interstitial O at the Σ7 (321)[-111] symmetric tilt grain boundary in CsCl-type RuAl, 1.0 solute atoms/nm²
functional: DFT-r2SCAN
minimum O-Al distance: 1.80 Å
minimum O-Ru distance: 2.14 Å
Bader charge on the oxygen solute: -1.49 e
GB expansion along the plane normal, referenced to the clean GB: 0.07 Å

fcc Al(111)/O (3.2 atoms/nm²)/fcc Al(111) interface, stacking from bottom to top, close-packed rows parallel, leads aligned
functional: DFT-r2SCAN
remark: an idealized interface
minimum O-Al distance: 1.84 Å